First-principles data

formula & space group & method & result \\
\hline
W3Mo5 & Cmmm & DFT-r2SCAN & mean interband ε2 from 800 to 2500 nm 28 \\
La2RhPt3Al4 & P-4m2 & DFT-r2SCAN & volume 19 Å³ per atom \\
Bi2MoO6 & Pbca & DFT-r2SCAN & quadrupole coupling size (Mo) 8.06 MHz; highest NQR line (Mo) 2.41 MHz \\
Rh3CuIn4 & I4/mmm & DFT-r2SCAN & reflectance (450 nm) 40 %; reflectance (550 nm) 41 %; reflectance (633 nm) 48 %; reflectance (650 nm) 50 % \\